[detailed balance with unit sticking on rev-vdW-DF2] W(110) with adsorbed CH₃CH(CH₃)OH (remark: this method missed its lab check on binding energies): common logarithm of the desorption rate coefficient k_des in s⁻¹ at 200 °C = 6.1, common logarithm of the desorption rate coefficient k_des in s⁻¹ at 300 °C = 7.8, common logarithm of the desorption rate coefficient k_des in s⁻¹ at 400 °C = 9.0
[r2SCAN+rVV10] (101) surface of α-cristobalite SiO₂ with a single-silanol density of 4.9 nm⁻², O atom (in a molecule with no bond to the surface; bonded to C and Si; accepting an H bond from O) of intact adsorbed (3-aminopropyl)triethoxysilane, at a coverage of 0.61/nm²: length of the O–C bond = 1.44 angstrom, length of the O–Si bond = 1.65 angstrom, d(H···A) of the H-bond accepted from O = 1.67 angstrom, vertical offset Δz from the highest non-H atom of the pre-adsorption surface = 2.0 angstrom
[HSE06] GeO₂ film on the Ge(111) substrate, Ge atom (bonded to 4 O at 1.74 to 1.77 Å; 5.0 Å into the amorphous GeO2 from the interface) in a stack (remark: one small model of the interface): germanium partial atomic charge (IAO scheme, ground state) = 1.67 e
[r2SCAN+rVV10] rutile TiO2 with 2 Al for Ti and 1 O vacancy in 8 formula units, lowest arrangement found, (110) film clamped to the lattice of IrO2, space group Cm, the ideal rutile cell's axes a ≤ b (remark: this method missed its lab check; the cell is polar, so this may be a frozen ferroelectric's response; r2SCAN+rVV10 missed a lab check of how strain shifts anatase's soft mode; undoped rutile TiO2 comes out much too soft): frequency of the soft mode polarized along a = 158 cm⁻¹, ω_soft (E ∥ b) = 158 cm⁻¹, frequency of the soft mode polarized along c = 184 cm⁻¹, soft-mode fraction of the ionic dielectric constant along a = 0.10, fraction of the b-axis ionic permittivity due to the soft mode = 0.10, soft-mode share of the c-axis lattice permittivity = 0.40
[HSE06 on r2SCAN geometries] a-GaZnO (Ga:Zn = 1:1), Zn atom (neighbours O at 1.89, 1.93 and 1.97 Å; nearest metal Ga at 2.77 Å; 3.61 Å from the defect) at an O vacancy holding one H (charge 0; as H on metal; the missing O was bonded to 1 Ga and 3 Zn; nearest metals Zn at 2.0 Å, Zn at 2.0 Å, Ga at 2.0 Å, Zn at 2.1 Å and Zn at 3.6 Å) (remark: a learned potential made the glass; this form is never the stable one in HSE06): integrated s spin density within the atom's PAW sphere = 0.038 electrons, spin-up minus spin-down p occupancy of the atom's PAW sphere = 0.049 electrons, n_d↑ − n_d↓ in the atom's PAW sphere = 0.014 electrons
[rev-vdW-DF2] H transfer from adsorbed CHC to the Ni/Si-terminated NiSi(010) surface (unit cell with b < a < c) to give C2* and H* (remark: this method missed its lab check; the surface itself rearranges): activation energy from the adsorbed reactant = 1.04 eV
[RPBE on r2SCAN geometries] substitutional La on the Ta site in amorphous Ru₅₀Ta₅₀, mean value over the sites sampled (remark: not checked against measurements; a learned potential made the glass; only 2 sites gave a value): substitutional energy with respect to bulk lanthanum and bulk tantalum = 1.89 eV
[r2SCAN+rVV10] H-terminated Si(100)-(2×1) (one H per dimer atom), Mo atom (in ClMoO2; bonded to 2 O and Cl, and to Si of the surface) of the adsorbed product of the step Si-H* + MoO2Cl2 → Si-MoO2Cl* + HCl, at a coverage of 0.85/nm² (remark: the product may have lower forms): distance from Mo to its nearest bonded O neighbour = 1.68 angstrom, longest Mo–O bond length = 1.69 angstrom, length of the Mo–Cl bond = 2.26 angstrom, distance from adsorbate Mo to the bonded surface Si atom = 2.55 angstrom, vertical offset Δz from the highest non-H atom of the pre-adsorption surface = 2.1 angstrom
[r2SCAN+rVV10] (0001) surface of β-Si₃N₄ bearing 6.0 NH₂ and 6.0 NH per square nanometer, band of the umbrella of CH3 bonded to C (one mode per cell) at the reacting site after the step N-H* + Si(nPr)Cl3 → N-Si(nPr)Cl2* + HCl, slab model with a cell area of 1.5 nm² (remark: not checked against measurements; the product may have lower forms): I_IR per cell (E ⊥ surface) = 2.5 km/mol
[LAK on r2SCAN geometries] amorphous In-Ga oxide (In:Ga = 3:1), O atom (bonded to 3 In and 1 Ga; 3.98 Å from the defect) at interstitial H (charge -1; as H on metal; nearest metals In at 1.8 Å, In at 1.9 Å, Ga at 3.1 Å, In at 3.2 Å and In at 3.4 Å) (remark: such values missed their lab check; a learned potential made the glass; usually not the lowest form at this charge; includes a lasting rearrangement of the glass): C_Q (e²qQ/h) of ¹⁷O = -2.38 MHz
[PBEsol] antipolar o-Hf₀.₅Zr₀.₅O₂ (Pbca) with Si substituted at 6.25% of the cation sites, on a (111) polar-phase template at +2% epitaxial strain, in its own energetically favored orientation, one Hf₁₅Zr₁₅Si₂O₆₄ quasirandom configuration (remark: not checked against measurements): energy difference with respect to the film in the monoclinic phase = 49.3 meV per formula unit
[r2SCAN+rVV10] hydrogenated amorphous silicon carbide (SiC:H) with 42% H (modelled as Si40C44H60), one HF molecule, at one cell's bottleneck, in a ring of 9 Si and 9 C atoms, centred 1.58 Å from the nearest atom of the undisturbed glass, closest contact H to H 1.51 Å (remark: not checked against measurements; the glass is a bond-switching model): percolation barrier for permeation through the glass, measured from the free gas = 0.69 eV, E_a for diffusion (highest transition state on the easiest route through the glass vs. the most stable site) = 1.12 eV, ZPE correction to the permeation barrier = 0.07 eV